## TiTaWAl [F-43m], (110) facet, 6.7 Å film
DFT (PBEsol) results
work function Φ: 4.6 eV

## Ni8Te [I4/mmm], (001) facet, 3.6 Å film
DFT (PBEsol) results
work function Φ: 4.8 eV